First-principles data

formula  system  theory  remark  result
Si₃₂P₄O₇₄ model of phosphosilicate glass with one phosphorus atom per eight silicon atoms  reaction Si-O + HBr → Si-Br + H-O of one molecule with one Si-O bond, at one Si–O–Si linkage of 137°, 1.63 Å breaking bond selected for a low-energy final state, target Si bonded to 4 O, leaving O to 2 Si  r2SCAN+rVV10  this method missed its lab check on reaction energies; the glass is a bond-switching model  ΔG_rxn (25 °C, each gas at 1 bar) 0.41 eV; ΔG_rxn (400 °C, each gas at 1 bar) 0.98 eV; ΔG_rxn (900 °C, each gas at 1 bar) 1.70 eV
hydrogenated amorphous silicon carbonitride (SiCN:H) with 39% H (modelled as Si36N22C28H54)  reaction Si-N + NH3 → Si-NH2 + H-N of one molecule with one Si-N bond, at one 1.79 Å bond picked for a low product, with the attacked Si bonded to 4 N, and the leaving N to 3 Si at angles of 112° and 127° to the bond  r2SCAN+rVV10  this method missed its lab check on reaction energies; the glass is a bond-switching model  ΔG_rxn (25 °C, each gas at 1 bar) -0.64 eV; ΔG_rxn (400 °C, each gas at 1 bar) -0.05 eV; ΔG_rxn (900 °C, each gas at 1 bar) 0.69 eV
glassy MgSiO₃  reaction Si-O + NH3 → Si-NH2 + H-O of one molecule with one Si-O bond, one representative site, d(Si–O) = 1.63 Å, ∠Si–O–Si = 125°, attacked Si bound to 4 O, leaving O to 2 Si  r2SCAN+rVV10  this method missed its lab check on reaction energies; a learned potential made the glass; other bonds change too; the search is unsure in glasses with a metal  ΔG_rxn (25 °C, each gas at 1 bar) 2.27 eV; ΔG_rxn (400 °C, each gas at 1 bar) 2.90 eV; ΔG_rxn (900 °C, each gas at 1 bar) 3.70 eV
glassy ZrO₂  reaction Zr-O + NH3 → Zr-NH2 + H-O of one molecule with one Zr-O bond, at a typical 2.04 Å bond making Zr–O–Zr angles of 106° and 142°, target Zr bonded to 6 O, leaving O to 3 Zr  r2SCAN+rVV10  this method missed its lab check on reaction energies; a learned potential made the glass; other bonds change too; the search is unsure in glasses with a metal; the molecule splits at another bond first; the attacked bond doesn't fully break  ΔG_rxn (25 °C, each gas at 1 bar) 2.37 eV; ΔG_rxn (400 °C, each gas at 1 bar) 3.02 eV; ΔG_rxn (900 °C, each gas at 1 bar) 3.84 eV
amorphous Ta3N5  reaction Ta-N + HF → Ta-F + H-N of one molecule with one Ta-N bond, at one 2.08 Å bond picked for a low transition state, with the attacked Ta bonded to 6 N, and the leaving N to 3 Ta at angles of 90° and 100° to the bond  r2SCAN+rVV10  this method missed its lab check on reaction energies; a learned potential made the glass; the search is unsure in glasses with a metal; the molecule falls apart with no barrier; the attacked bond doesn't fully break  ΔG_rxn (25 °C, each gas at 1 bar) -0.80 eV; ΔG_rxn (400 °C, each gas at 1 bar) -0.20 eV; ΔG_rxn (900 °C, each gas at 1 bar) 0.56 eV
glassy HfSiO₄  reaction Si-O + H2 → Si-H + H-O of one molecule with one Si-O bond, one site chosen for a low-lying TS, bond length 1.59 Å, attacked Si neighbors: 4 O, leaving O neighbors: 1 Si + 1 Hf, Si–O–Hf angle: 103°  r2SCAN+rVV10  this method missed its lab check on reaction energies; a learned potential made the glass; other bonds change too; the search is unsure in glasses with a metal; the attacked bond doesn't fully break  ΔG_rxn (25 °C, each gas at 1 bar) 1.09 eV; ΔG_rxn (400 °C, each gas at 1 bar) 1.58 eV; ΔG_rxn (900 °C, each gas at 1 bar) 2.23 eV
glassy InGaZnO₄  reaction Ga-O + HF → Ga-F + H-O of one molecule with one Ga-O bond, single representative site, bond length 1.9 Å, nearest neighbors 5 O for the attacked Ga and 1 Ga and 3 In for the leaving O, whose other bonds lie at 95°, 97° and 134° to the breaking bond  r2SCAN+rVV10  this method missed its lab check on reaction energies; a learned potential made the glass; other bonds change too; the search is unsure in glasses with a metal; the molecule falls apart with no barrier; the attacked bond doesn't fully break  ΔG_rxn (25 °C, each gas at 1 bar) 0.35 eV; ΔG_rxn (400 °C, each gas at 1 bar) 0.93 eV; ΔG_rxn (900 °C, each gas at 1 bar) 1.68 eV
hydrogenated amorphous silicon, with 10% H (modelled as H12Si108)  reaction Si-H + H2O → Si-OH + H2 of one molecule with one Si-H bond, at one 1.49 Å bond picked as typical, with the attacked Si bonded to H at 1.49, H at 1.49, Si at 2.30 and Si at 2.30 Å, and the leaving H to 1 Si  r2SCAN+rVV10  this method missed its lab check on reaction energies; a learned potential made the glass; some cells of the glass have a lower form  reaction free energy (25 °C, 1 bar of each gas, by-product in the gas phase) -0.52 eV; reaction free energy (400 °C, 1 bar of each gas, by-product in the gas phase) -0.40 eV; reaction free energy (900 °C, 1 bar of each gas, by-product in the gas phase) -0.28 eV
glassy Hf₂Si₂O₅N₂  reaction Hf-O + H2O → Hf-OH + H-O of one molecule with one Hf-O bond, one representative reaction site, r(Hf–O) = 2.11 Å, first shell of attacked Hf: 4 O + 2 N, of leaving O: 1 Si + 2 Hf, at 97° and 100° from the O–Hf bond  r2SCAN+rVV10  this method missed its lab check on reaction energies; a learned potential made the glass; other bonds change too; the search is unsure in glasses with a metal; the attacked bond doesn't fully break  ΔG_rxn (25 °C, each gas at 1 bar) 0.53 eV; ΔG_rxn (400 °C, each gas at 1 bar) 1.21 eV; ΔG_rxn (900 °C, each gas at 1 bar) 2.09 eV
glassy GeO₂  reaction Ge-O + H2O → Ge-OH + H-O of one molecule with one Ge-O bond, single site chosen for a low-energy TS and product: bond length 1.77 Å, Ge under attack bound to 4 O, departing O bound to 2 Ge with a bond angle of 114°  r2SCAN+rVV10  this method missed its lab check on reaction energies; a learned potential made the glass  ΔG_rxn (25 °C, each gas at 1 bar) -0.34 eV; ΔG_rxn (400 °C, each gas at 1 bar) 0.26 eV; ΔG_rxn (900 °C, each gas at 1 bar) 1.03 eV
glassy Si₄O₅N₂  reaction Si-N + H2O → Si-OH + H-N of one molecule with one Si-N bond, at one 1.84 Å bond picked for a low transition state and for a low product, with the attacked Si bonded to 3 O and 1 N, and the leaving N to 3 Si at angles of 110° and 142° to the bond  r2SCAN+rVV10  this method missed its lab check on reaction energies; a learned potential made the glass  ΔG_rxn (25 °C, each gas at 1 bar) -1.95 eV; ΔG_rxn (400 °C, each gas at 1 bar) -1.30 eV; ΔG_rxn (900 °C, each gas at 1 bar) -0.47 eV
glassy Zn₂SiO₄  reaction Si-O + HF → Si-F + H-O of one molecule with one Si-O bond, at a representative 1.65 Å Si–O bond, with the attacked Si coordinated by 4 O, and the leaving O by 1 Si and 2 Zn at 117° and 134° to that bond  r2SCAN+rVV10  this method missed its lab check on reaction energies; a learned potential made the glass; other bonds change too; the search is unsure in glasses with a metal  ΔG_rxn (25 °C, each gas at 1 bar) 0.40 eV; ΔG_rxn (400 °C, each gas at 1 bar) 0.97 eV; ΔG_rxn (900 °C, each gas at 1 bar) 1.71 eV